r2SCAN+U run on Ba2FeVO5 in #65 finished: largest atomic moment = 3.33 μB, magnetisation = 0.00 T, lead of parallel spins over the best other order = -35 meV per magnetic atom
DFT-HSE06 run on bromine nitrate in #11 finished: calculated band gap = 3.89 eV
r2SCAN+U run on Ra2HfWO6 in #127 finished: volume = 14.6 Å³/atom
DFT-PBEsol run on PdH in Fm-3m finished: energy of formation = -0.16 eV/atom
DFT-HSE06 run on KPSe2S in #71 finished: calculated least direct gap = 1.93 eV
DFT-r2SCAN run on Zr6RuSb2 in #189 finished: volume = 21.8 Å³/atom
DFT-r2SCAN run on LaMnPt in #62 finished: calculated band gap = 0.00 eV
a learned potential run on YLF in #88 finished: height above the crystal of the lowest other structure that a search finds, as a learned potential, and not DFT, relaxes both = 18 meV per atom